Calculated properties

Calculations on the sublimation 1/2 Ga2(C2H6NO)2(Et)4(s) → GaC6H16NO(g) (C2H6NO has SMILES NCC[O-]) (molecular crystal, space group P21/c, 2 formula units per primitive cell, hypothetical packing copied from the Al analogue) with rev-vdW-DF2 (remark: this method missed its lab check on differences between like compounds) yield a Δ_subE_ZPE of -3.2 kJ/mol.
Calculations on solid Cr(C7H5F3)(CO)3 (C7H5F3 has SMILES FC(F)(F)c1ccccc1) (molecular crystal, space group P21/c, Z = 4 in the primitive cell) with rev-vdW-DF2 (remark: this method missed its lab check on differences between like compounds; a free molecule wasn't fully relaxed) yield a Δ_subE_ZPE of -4.0 kJ/mol.
Calculations on the sublimation of 2 mol of solid HgI2 to 1 mol of gaseous Hg2I4 (layered form in space group P42/nmc, primitive cell containing 2 formula units) with rev-vdW-DF2 (remark: this method missed its lab check on differences between like compounds; the volume may be wrong, to judge by measurements) yield a Δ_subE_ZPE of -1.3 kJ/mol.